Simulation summary

We ran PBEsol on HSE06 bands+SOC on conduction-band electrons in alpha-GeSe (remark: Along at least one direction, the mobility isn't converged) and found that its band-edge effective density of states at T = 300 K is 1.8 ×10¹⁹ per cm³, its modeled Seebeck coefficient at a carrier concentration of 1 × 10¹⁸ cm⁻³ and 300 K is -510 μV K⁻¹, its highest model-predicted power factor (PF) at 300 K is 19 μW/(cm K²), its clamped-ion dielectric permittivity ε(∞) is 13.0, its εs is 19.9 and its ħω_max is 28 meV.